Calculated properties

ScZrAl (I4mm), (100) surface, 11.0 Å film by HISS -> electron work function 3.5 eV
TiSSe, As_S in a sheet, sublattice concentration 1/12 by r²SCAN -> electron work function 5.9 eV
Cu4Zn3Al2 (P-3m1), (10-10) surface plane, t_film = 14.3 Å by HSE06 (remark: doubtful: the cells may differ in a second way, such as a distortion that only some of them made, so their differences needn't come from the stated change) -> electron work function 4.3 eV
Ru3Pt5 (P4/mmm), (110) surface plane, t_film = 3.8 Å by LDA -> electron work function 5.7 eV
Sc3CoIn3Ge2 (P-62m), (10-10) surface plane, t_film = 6.1 Å by r²SCAN -> electron work function 3.9 eV
Co2Pt (I41/amd), (001) surface, 11.0 Å film by GGA-PBEsol -> electron work function 5.2 eV
VNi5 (Cmmm), (100) surface, 5.2 Å film by r²SCAN -> electron work function 4.8 eV
Ca5Mg4Y (P4/mmm), (110) surface plane, t_film = 8.2 Å by HSE06 -> electron work function 3.0 eV
Ta2ReS5Se (Cm), isolated sheet, 2-layer-thick film by rev-vdW-DF2 (remark: doubtful) -> electron work function 6.1 eV
IrPtNi3Al5 (P4mm), (110) surface plane, t_film = 4.1 Å by r²SCAN -> electron work function 4.9 eV
Ti2Se3 (P2_1/m), (010) surface plane, t_film = 5.3 Å by LDA -> electron work function 5.1 eV
LaYAgCu (F-43m), (110) surface plane, t_film = 12.7 Å by r2SCAN+SOC -> electron work function 3.0 eV
MgY2Se3, slab cut parallel to the (001) plane, around 9 Å in thickness, indices relative to the ordered structure's axes by GGA-PBEsol -> electron work function 2.4 eV
RuIr4 (I4/m), (110) surface plane, t_film = 4.3 Å by r²SCAN -> electron work function 5.1 eV
Zr2Te (C2/m), (100) surface plane, t_film = 15.2 Å by r²SCAN -> electron work function 4.0 eV
Mg4NbRh5 (P4/mmm), (101) surface, 12.2 Å film by HSE12 -> electron work function 3.6 eV
ScPtCu (I4mm), (100) surface plane, t_film = 5.0 Å by GGA-PBEsol -> electron work function 3.9 eV
ScNbSi (I4/mmm), (100) surface, 7.7 Å film by r²SCAN -> electron work function 3.6 eV
Fe3CoNi6 (P2_1/m), (010) surface plane, t_film = 8.0 Å by r²SCAN -> electron work function 4.9 eV
Ge18S18AsSe17, isolated sheet by r2SCAN-L (remark: doubtful) -> electron work function 3.9 eV
Ti2SiAsTe2, neutral As_Ti in a sheet, supercell of 24 atoms by GGA-PBEsol (remark: doubtful) -> electron work function 4.6 eV
AgIn5, (010) film, about 13 Å thick, with Pb for the outermost In by optB88-vdW -> electron work function 3.7 eV
GeO2, slab cut parallel to the (001) plane, thickness ≈ 10 Å, Te substituted for the outermost O by HSE06 (remark: doubtful) -> electron work function 5.6 eV
AgAl4 (I4/mmm), (101) surface plane, t_film = 11.4 Å by r²SCAN -> electron work function 4.3 eV